Calculations on DyPdTl (space group P-62m) with r²SCAN yield a bulk modulus B of 94 GPa. Calculations on C16RhSi15 (space group Cm) with r²SCAN yield a shear elastic modulus of 134 GPa and a Young modulus of 335 GPa. With r2SCAN+rVV10, with faces that a learned potential relaxed and DFT didn't, we obtain for K6OTe2 (space group P-3m1) a nanoparticle formation energy ΔE_f at a size of 5 nm, using slab models relaxed only with a machine-learned interatomic potential of -1.158 eV/atom. With GGA-PBEsol, we obtain for Pd7Cu (space group Fm-3m) a mass density of 11.82 g/cm³, a signed distance to the hull of all other phases (positive above) of -1 meV per atom and a total DOS at the Fermi energy of 1.80 per eV per atom.